Computed values

ωB97M-V//r2SCAN+rVV10 run on hydroxylated monoclinic HfO2(-111), with 2.3 terminal OH and 2.3 bridging OH per nm², reaction O-H* + Hf(NMe2)4 → O-Hf(NMe2)3* + HNMe2 (Hf(NMe2)4 = tetrakis(dimethylamido)hafnium) at a full inhibitor layer of (dimethylamino)trimethylsilane (bound by SiMe3(NMe2) + H* → SiC3H9* + C2H7N; 3.1 per nm²), less one molecule per cell,, 1.31 nm² cell (remark: not checked against measurements; a surface atom is drawn up, over an unknown barrier; other bonds change too; the reference layer relaxed to a lower form) finished: reaction energy (from the separated reactants to the separated products) = -1.63 eV